- short-circuited CoAl(110)/wurtzite AlN(0001)/CoAl(110) capacitor, 8 cation planes thick, CsCl-type CoAl strained to fit the film, abrupt single-domain model, at the interface that the polarization points away from: r2SCAN+rVV10 (remark: not checked against measurements) areal density of contacts from the film's N to the electrode's Co 7.2 per nm², shortest length of contacts from the film's N to the electrode's Co 2.06 Å, mean length of contacts from the film's N to the electrode's Co 2.14 Å, areal density of contacts from the film's N to the electrode's Al 4.8 per nm², shortest length of contacts from the film's N to the electrode's Al 2.07 Å, mean length of contacts from the film's N to the electrode's Al 2.07 Å
- slab of hexagonal wurtzite GaN(0001) in contact on both sides with the (0001) surface of short-circuited cobalt electrodes, 8 cation planes thick, hcp Co strained to fit the film, abrupt single-domain model, at the interface that the polarization points away from: r2SCAN+rVV10 (remark: not checked against measurements; an electrode reconstructed) areal density of contacts from the film's N to the electrode's Co 20.0 per nm², shortest length of contacts from the film's N to the electrode's Co 1.97 Å, mean length of contacts from the film's N to the electrode's Co 2.15 Å, areal density of contacts from the film's Ga to the electrode's Co 17.1 per nm², shortest length of contacts from the film's Ga to the electrode's Co 2.71 Å, mean length of contacts from the film's Ga to the electrode's Co 2.80 Å